According to r²SCAN+rVV10, the (0 0 1) surface of Pd5Se4 (P2_1/c, no. 14) has a specific surface energy of 0.78 J/m².
At the RPBE level, Cu3AsS4 (P-43m) (remark: −1.30 eV and −1.00 eV on other faces) shows a DFT-RPBE adsorption energy of atomic hydrogen minus that of OH of -1.31 eV.
According to r²SCAN+U, cubic SrVO3 (Pm-3m, no. 221) has a maximum magnetic moment on an individual atom of 0.87 μ_B, a μ_0M of 0.21 T, an abs(P(E_F)) of 100 % and a ferromagnetic stabilization energy relative to the lowest competing magnetic order of 26.5 meV per magnetic atom.
According to r²SCAN+rVV10, suredaite (PbSnS3) has an E_f of -0.57 eV per atom.
According to optB86b-vdW, TiTe5 (Cmcm, no. 63) has a theoretical electronic band gap of 0.00 eV.
At the r²SCAN level, the (10-11) surface of NiAs-type ZrTe (P63/mmc) shows a specific surface energy of 0.81 J/m².
Experiment gives MgAl2O4 (Fd-3m) a density of 3.6 g/cm³ and a cohesive energy of 6.101 eV per atom. According to r²SCAN+rVV10, magnesium aluminate spinel (Fd-3m, no. 227) has a density ρ of 3.59 g/cm^3, an energy relative to competing phases of -33 meV/atom and an E_coh per atom of 6.26 eV per atom.
At the r²SCAN level, Al(SO4)(OH) (C2/c) shows an ε_∞ (r2SCAN) of 2.59.
According to r²SCAN, the (1 0 1) surface of distrontium iridium tetroxide (Pbam, no. 55) has a specific surface energy of 0.98 J/m².
According to PET-MAD, on structures that it relaxed and DFT didn't, the (0 1 3) surface of Ca3Ni4As4 (Immm, no. 71) (remark: on (013), C next to Ca, H to Ni) has a dissociative adsorption energy of CH4 with fragments on neighboring sites, relaxed and evaluated with a machine-learned potential of 0.23 eV.
At the r²SCAN level, interstitial Si in Ti7SiN8 (Fm-3m) shows a relaxation volume Ω_rel of an interstitial silicon atom of 21.4 Å3 and a change in total magnetic moment of the cell on adding one Si atom of 0.00 μ_B.
At the r²SCAN0 level, Na3LuF6 (R3, no. 146) shows a theoretical minimum direct band gap of 9.86 eV, a density ρ of 4.26 g/cm^3 and an energy relative to competing phases of 40 meV/atom.
At the r²SCAN+rVV10 level, thallium gallium telluride (I4/mcm, no. 140) shows a density ρ of 7.18 g/cm^3, an energy relative to competing phases of -75 meV/atom and an E_coh per atom of 3.04 eV per atom.
According to r²SCAN, the (1 1 1) surface of NaAu4Cd2 (I4/mmm, no. 139) has a specific surface energy of 0.78 J/m².
According to an optimally tuned hybrid with spin-orbit coupling, Y4Ti3GeO14 (R-3m) has a theoretical electronic band gap of 4.99 eV.
According to r²SCAN, the (10-12) surface of ErAgSn (P63mc) (remark: on the Sn side of (10−12), with the saddle 0.89 eV below the gas) has a r2SCAN activation energy for H2O dissociation from the gas phase of 0.00 eV.
According to r²SCAN+U+rVV10, La4PdO8 (Cmmm) has a net magnetization of 0.00 μB per atom.
At the G0W0 with spin-orbit coupling level, ordered Mg0.25Cd0.25Zn0.5S (I-4, no. 82) shows a theoretical electronic band gap of 3.70 eV.
According to r²SCAN, NdCo9Si2 (I4_1/amd, no. 141) has an E_f of -0.19 eV per atom.
According to r²SCAN+U, CaMgTi2O6 (R3, no. 146) has a volume of 10.9 Å³ per atom.
According to r²SCAN, MoAl2 (I4/mmm, no. 139) has a density ρ of 5.48 g/cm^3, an energy relative to competing phases of 254 meV/atom, an E_coh per atom of 4.38 eV per atom and a N(E_F) of 0.89 per eV per atom.
At the r²SCAN level, the (1 0 2) surface of Sc4O (P2/m, no. 10) shows a specific surface energy of 1.18 J/m².
According to HSE06, BaPdS2 (Cmcm) has a theoretical electronic band gap of 1.22 eV.
At the r²SCAN level, ordered Ge0.25Si0.75 (P-4m2, no. 115) shows an E_f of 0.01 eV per atom.